Within PBEsol on HSE06 geometries, Ge on Al's site next to Zn on Al's site in wurtzite AlN (space group P63mc) (charge -1, spin 1/2, about C1 symmetry, nucleus: Al with 4 N at 1.89 to 1.90 Å, 5.21 Å from the atom with the most spin) (remark: this charge is never the stable one) is found to have a ²⁷Al quadrupolar coupling constant of 1.80 MHz and a net unpaired spin inside the atomic Voronoi polyhedron of 0.004 electrons.

The Hf_Al–V_Al complex in alpha-Al₂O₃ (space group R3̄c, rhombohedral) (charge -3, spin 1/2, about C1 symmetry, nucleus: Al with 6 O at 1.83 to 1.99 Å, 2.92 Å from the atom with the most spin) was studied in HSE06 hybrid DFT, where its ²⁷Al quadrupolar coupling constant equals 2.46 MHz, its asymmetry parameter η equals 0.37, its net unpaired spin inside the atomic Voronoi polyhedron equals 0.009 electrons, its atomic s spin population ρ_s (PAW sphere) equals 0.002 electrons and its d-orbital spin population in the atom's PAW sphere equals 0.003 electrons.